Formula; Space group; Case; Theory; Remark; Result
silicon-rich amorphous SiN:H network in which H makes up 13% of the atoms (Si52N56H16 cell); -; reaction Si-Si + HCl → Si-Cl + H-Si of one molecule with one Si-Si bond, at one 2.41 Å bond picked as typical, with the attacked Si bonded to 1 H, 2 N and 1 Si, and the leaving Si to 3 N and 1 Si at angles of 107°, 110° and 111° to the bond, at the transition state; r²SCAN+rVV10; "the glass is a bond-switching model; other bonds change too"; "net charge on the attacked Si by Bader partitioning 2.56 e; Bader charge of the leaving silicon 2.69 e; QTAIM charge of the molecule's Cl atom -0.52 e; QTAIM charge of the transferred H atom -0.33 e"
the gas-phase abstraction Rh(EtCp)(chd) + CH3 → Rh(cyclo[CH2CHCHCHCHCH])(EtCp) + CH4; -; chd: 1,3-cyclohexadiene; ωB97X-D3(BJ); -; "ΔrS(298 K, 1 bar) 2.7 J/(mol K); zero-point energy correction to the reaction enthalpy 4.4 kJ/mol"
post-reaction adduct of the vapor-phase protonolysis Sb(N(CH3)2)3 + HI → Sb(N(CH3)2)2I + HN(CH3)2; -; singlet spin state; ωB97M-V//ωB97X-D3(BJ); not checked against measurements; 298 K enthalpy referenced to the isolated reactants -127.3 kJ/mol
amorphous In-Ga oxide (In:Ga = 1:2); -; "In atom (bonded to 6 O; to 5 O without the defect; 3.40 Å from the defect) at an O vacancy holding one H (charge -1; as H on metal; the missing O was bonded to 3 Ga; nearest metals Ga at 2.0 Å, Ga at 2.0 Å, Ga at 2.6 Å, In at 3.2 Å and Ga at 3.3 Å)"; HSE06 on r²SCAN geometries; "such values missed their lab check, which had only other elements; a learned potential made the glass; metals trap two of the electrons, and in HSE06 such forms are almost never as stable as charge +1"; quadrupole coupling constant C_Q of ¹¹⁵In -197 MHz
iridium (Ir); Fm-3m, no. 225; off-center O_Ir paired with off-center S_Ir, 108 atoms in the defect-free supercell; PBEsol on rescaled r²SCAN geometries; "not checked against measurements; may include binding to the vacancies beside the guests; the two sharing one site, which wasn't tried, may be lower; only an order of magnitude, with no vibrational entropy"; "common logarithm of the equilibrium pair formation constant at 100 °C (pairs over the product of unbound solutes, each normalised per host atom, at infinite dilution) 12.4; common logarithm of the equilibrium pair formation constant at 400 °C (pairs over the product of unbound solutes, each normalised per host atom, at infinite dilution) 6.9"
bare monoclinic HfO2(-111); -; band of the C-H stretch of CH3 bonded to Si (one mode per cell) at the reacting site after the step SiMe3Cl → SiMe3* + Cl*, 1.3 nm² cell; PBEsol; "not checked against measurements; the product may have lower forms"; infrared band strength per cell for out-of-plane polarisation 3.4 km/mol
regular Hf–O bond, near-interface, HfSiO4 on Si(001); -; 1.4 Å into the amorphous HfSiO4 from interface 1, the upper (001) face of Si against HfSiO4, total charge 0, reaction: Hf-O + H2O → Hf-OH + H-O; r²SCAN+rVV10; "one path at one site in one model; the bonds that change differ from those named; not checked against measurements"; "Ea (forward) 1.80 eV; reverse activation energy 0.56 eV; reaction energy, ΔE 1.24 eV"
SrZrO3 (perovskite, 8 f.u.) with Er-for-Zr substitution (×2) and O vacancy (×1); -; most stable configuration found, stress-free, Pm symmetry; PBEsol; not checked against measurements; "lowest optical phonon frequency at q = 0 (39-atom cell, no non-analytic correction) 33 cm^-1; frequency of the hardest optical Γ mode in the 39-atom cell with no LO-TO correction 761 cm^-1"
amorphous In-Ga-Zn oxide (In:Ga:Zn = 5:1:6); -; "O atom (bonded to 2 In and 1 Ga; to 3 In and 1 Ga without the defect; 2.69 Å from the defect) at an O vacancy (charge 0; the missing O was bonded to 2 In and 1 Ga; nearest metals In at 1.6 Å, Ga at 1.7 Å, In at 2.4 Å, Zn at 3.3 Å and In at 3.6 Å)"; LAK on r²SCAN geometries; "such values missed their lab check; a learned potential made the glass; it may ionize in a larger cell"; C_Q (e²qQ/h) of ¹⁷O -4.72 MHz
ZB GaN containing 12.5% lithium and 25% hafnium (cation basis); -; 0 GPa, Ga30Hf12Li6N48 quasirandom supercell, single configuration; r²SCAN+rVV10; not checked against measurements; energy relative to the wurtzite phase 101.2 meV per formula unit
non-crystalline In-Zn oxide of metal composition In:Zn = 2:1; -; 96 O atoms, undefected host, quenched structure no. 5; LAK on r²SCAN geometries; "such values missed their lab check; a learned potential made the glass"; "mean absolute ¹⁷O quadrupolar coupling constant C_Q over all sites 2.58 MHz; average magnitude of C_Q(¹⁷O) for the 19 O atoms bonded to 3 metals 4.14 MHz; average magnitude of C_Q(¹⁷O) for the 74 O atoms bonded to 4 metals 2.19 MHz; average magnitude of C_Q(¹⁷O) for the 3 O atoms bonded to 5 metals 2.32 MHz"
cluster of 6 Bi atoms on Si(111) with each top Si atom bonded to one CH3; -; lowest-energy structure found, unreacted with the surface; rev-vdW-DF2; the same calculation in r2SCAN+rVV10 missed its lab check; "energy gain per atom on clustering of isolated adatoms (positive if clustering is favorable) 2.15 eV; energy cost of splitting off one atom as an isolated adatom 2.66 eV; energy released per atom on forming the adsorbed cluster from free gas-phase atoms (positive if exothermic) 2.31 eV; energy required to break up into separate 4- and 2-atom clusters on the surface 1.27 eV; energy required to break up into separate 3- and 3-atom clusters on the surface 2.69 eV"
zinc-blende ZnS; F-43m; Pb on Zn's site, net spin 1 μB at charge +1 and 0 μB at charge 0; HSE06; such values missed their lab check; "FWHM at 0 K of the luminescence from electron capture by a centre of charge +1 0.30 eV; emission linewidth at 0 K for hole capture by the 0 charge state 0.26 eV"
non-crystalline In-Zn oxide of metal composition In:Zn = 1:5; -; "Zn atom (bonded to 4 O; 2.57 Å from the defect) at interstitial H (charge -1; as a hydroxyl; nearest metals Zn at 2.4 Å, Zn at 2.4 Å, Zn at 2.5 Å, Zn at 2.6 Å and Zn at 2.6 Å)"; r2SCAN; "such values missed their lab check; a learned potential made the glass; it may ionize in a larger cell; metals trap two of the electrons, and in HSE06 such forms are almost never as stable as charge +1; includes a lasting rearrangement of the glass"; "⁶⁷Zn NMR quadrupolar coupling parameter C_Q 20.4 MHz; EFG asymmetry parameter η 0.31"
[Au(C2H7NO)(OH)]⁰(aq); -; "linear, singlet, ligand bound by 1 amine N, protonated at alcohol O; ligand, in any protonation state: ethanolamine"; ωB97M-V/SMD//B3LYP-D4 with 12 explicit outer waters; -; Σq_IAO(outer H2O) -0.21 e
TiN(100) (clean surface); -; "surface Ti atom (bonded to 5 N, and to I of the adsorbate; 0.1 Å below the adsorbate-free surface's top heavy atom) beside intact adsorbed HI, adsorbed at a surface density of 0.86 × 10¹⁴ per cm²"; RPBE ΔSCF on r²SCAN+rVV10 geometries; "its lab check passed, but had no case like this; its calibration, in a metal, may not carry over; at best metastable, as a reacted form is lower"; Ti 2p3/2 binding energy (referenced to the Fermi level, calibrated to one measured line) 454.79 eV
β-Si3N4(0001) with mixed NH2 (6.0 per nm²) and NH (6.0 per nm²) termination; -; "reaction N-SiH2(NHtBu)* + NH2 → N-SiH2(NH2)* + NHtBu (ligand's substitution by a radical; following N-H* + SiH2(NHtBu)2 → N-SiH2(NHtBu)* + tBuNH2; the grafted Si is bonded to one NH of the surface), periodic surface cell, 1.50 nm²"; r²SCAN+rVV10; -; "zero point energy correction to the activation barrier from the path's start 0.01 eV; zero-point energy correction to the transition-state energy relative to the separated reactants 0.11 eV; zero-point energy correction to the reaction energy from the separated reactants to the separated products 0.10 eV"
Sc,P-codoped polar orthorhombic Hf0.5Zr0.5O2 (Pca2₁) with 9.38% Sc and 9.38% P on the cation sites; -; 0 GPa, Hf13Zr13Sc3P3O64 quasirandom supercell, single configuration; r2SCAN; not checked against measurements; "B_VRH 176 GPa; modulus of rigidity (Hill average) 71 GPa"
Zn at the Σ = 9 (221)[1-10] symmetric tilt grain boundary in fcc Rh; -; substituted for Rh, areal solute concentration 1.15 atoms/nm²; PBEsol + Landauer transport; "the same calculation in r2SCAN missed its lab check on pure metals' clean boundaries; may not be converged"; "change in specific resistance relative to the clean grain boundary 0.044 fΩ m²; resistance-area product 0.451 fΩ m²; mean electron reflectance 50.3 %; Landauer conductance per unit area 1.115 ×10¹⁵ S/m²"
(101) face of alpha-cristobalite SiO2 carrying 4.9 hydroxyls per square nanometre as single silanols; -; "C atom (in C12H14O3Y; bonded to 3 C and Y; C-C 1.41 to 1.49 Å, C-Y 2.71 Å) of the adsorbed product of the step O-Y(MeCp)2* + O3 → O-Y(MeCp)(MeCpO3)* (earlier: Y(MeCp)3 binds at O-H and loses MeCp as MeCpH), adsorbed at a surface density of 0.61 × 10¹⁴ per cm²"; r²SCAN ΔSCF on r²SCAN+rVV10 geometries; "its lab check passed, but had no case like this; the product may have lower forms"; BE(C 1s) relative to E_vac of the surface prior to adsorption (single-line experimental calibration) 290.36 eV
H-covered 4H-SiC(000-1); -; reaction NH2(g) + H* → NH3(g) (abstraction by a radical) at a surface C atom, 0.98 nm² cell; HSE06-D3(BJ)//r²SCAN+rVV10 with a CCSD(T) cluster correction; r2SCAN+rVV10 missed its lab check on barriers; "ΔE‡ relative to the adsorbed reactants 0.30 eV; transition-state energy relative to the separated reactants 0.18 eV; ΔE‡_rev (adsorbed products → TS) 0.71 eV; overall energy barrier including desorption (largest rise from any state to a subsequent one) 0.30 eV"
the aqueous conversion of [Ce(C3H2O4)2(H2O)4] (square antiprismatic, singlet, ligand bound by 4 carboxyl O) to [Ce(C3H2O4)2(H2O)5] (capped square antiprismatic, singlet, ligand bound by 4 carboxyl O); -; "balanced by liquid water; ligand, in any protonation state: malonate"; ωB97M-V/SMD//B3LYP-D4 with 12 explicit outer waters and a learned potential's vibrations; "not checked against measurements; unsure by about 10 kJ/mol"; standard Gibbs energy difference (products − reactants) at 25 °C 10.0 kJ/mol
In-Ga-Zn oxide (amorphous, 1:1:4 metal atomic ratio); -; "O atom (bonded to 1 Ga and 2 Zn; to 1 Ga and 3 Zn without the defect; 2.72 Å from the defect) at an O vacancy (charge 0; the missing O was bonded to 2 Ga and 2 Zn; nearest metals Ga at 1.5 Å, Ga at 1.6 Å, Zn at 2.5 Å, Zn at 2.8 Å and Zn at 3.3 Å)"; LAK on r²SCAN geometries; "such values missed their lab check; a learned potential made the glass; includes a lasting rearrangement of the glass"; C_Q (e²qQ/h) of ¹⁷O 4.39 MHz
Mo in place of one Co atom 3.8 Å below the Co/Si-terminated CoSi2(110) surface; -; -; RPBE on rescaled rev-vdW-DF2 geometries; "the same calculation in rev-vdW-DF2 missed its lab check on pure metals; metastable, as the impurity lies lower away from the site"; formation energy of substitutional Mo on the Co site, referenced to solid Mo and ferromagnetic solid Co 2.00 eV
Al(acac)(CH3)* → Al(CH3)* + acac* on the Al/Ru-terminated RuAl(110) surface; -; acac: acetylacetonate; RPBE//rev-vdW-DF2; DFT didn't follow the whole path; ETS − EIS, with the adsorbed reactant as initial state 0.61 eV
In-Ga-Zn oxide (amorphous, 3:2:1 metal atomic ratio); -; O atom (bonded to 1 In, 1 Ga and 2 Zn at 1.84 to 2.29 Å), undefected host, quenched structure no. 5; r²SCAN with semicore states; "such values missed their lab check; a learned potential made the glass"; C_Q (e²qQ/h) of ¹⁷O 2.52 MHz
HZO (HfZrO4); Pc, no. 7; S at the O position (S_O), polar orthorhombic phase, Hf and Zr in alternate (001) planes, charge -1, spin 1/2, on the O site with 1 Hf and 2 Zr at a mean 2.11 Å, about C1 symmetry, nucleus: Zr with 6 O at 2.10 to 2.38 Å and 1 S at 2.37 Å, with the most spin; r²SCAN on HSE06 geometries; "hardly checked against measurements for such a metal; much of the isotropic part may be the PAW potential's error; the isotropic part is numerically unsure by about 3 MHz; the orbital term is left out, and may be large; the isotropic part lacks core polarization; in a test radical the isotropic part was over 25% off the all-electron value"; a_iso(⁹¹Zr) 55.1 MHz
carbon (C); Fd-3m, no. 227; Pt on a lattice site (Pt_C), charge -2, spin 1, about C3v symmetry, nucleus: C with 4 C at 1.54 to 1.57 Å, 2.91 Å from the atom with the most spin, mean of 6 alike; r²SCAN on HSE06 geometries; the ground state is unsure; spin density integrated over the atom's Voronoi cell 0.014 electrons
bare (010) surface of NiSi (space group Pnma, b < a and b < c); -; "Ti atom (in Br3Ti; bonded to 3 Br, and to 3 Ni and Si of the surface) of reacted TiBr4 (split into Br3Ti (on Ni and Si) and Br (on Si)), adsorbed at a surface density of 0.89 × 10¹⁴ per cm²"; PBEsol ΔSCF on r²SCAN+rVV10 geometries; "not checked against measurements; the thin slab distorts; the surface is metastable, as it has a lower form; other products may be lower; less sure for a transition metal in a compound"; Ti 2p3/2 BE shift from Ti with 4 bonded Br neighbors in TiBr4 vapor (WF of the adsorbate-free surface added) -4.27 eV
amorphous In-Ga oxide (In:Ga = 1:5); -; "O atom (bonded to 3 Ga; 3.05 Å from the defect) at interstitial H (charge -1; as H on metal; nearest metals Ga at 1.5 Å, Ga at 2.3 Å, Ga at 2.9 Å, Ga at 3.3 Å and In at 3.4 Å)"; LAK on r²SCAN geometries; "such values missed their lab check; a learned potential made the glass; usually not the lowest form at this charge"; C_Q (e²qQ/h) of ¹⁷O 4.26 MHz
bare Ge(100), with buckled dimers (p(2×2)); -; "surface Ge atom (bonded to 4 Ge, and to Ru of the adsorbate; 1.9 Å below the adsorbate-free surface's top heavy atom) beside intact adsorbed Ru(EtCp)2, coverage 0.78 per nm²"; HSE06 ΔSCF on r²SCAN+rVV10 geometries; "its lab check passed, but had no case like this; partly dissociated, with a bond stretched by over 18%; a 3p hole stands in for the 3d one"; "BE(Ge 3d5/2) relative to E_vac of the surface prior to adsorption (single-line experimental calibration) 33.94 eV; germanium 3d5/2 core-electron binding energy shift (ΔCEBE) from the same level in the substrate 0.11 eV"
hydroxylated monoclinic ZrO2(-111) at 2.3 terminal OH nm⁻², 2.3 bridging OH nm⁻² and 2.3 H2O nm⁻²; -; etch step *Zr + *OH + HF(g) + HF(g) → *Zr-F + HF(g) + H2O(g) (HF turning OH into H2O, with a second HF as the proton's relay), supercell cross-section 1.33 nm²; r²SCAN+rVV10; -; new Zr-F bond length in the product 2.03 Å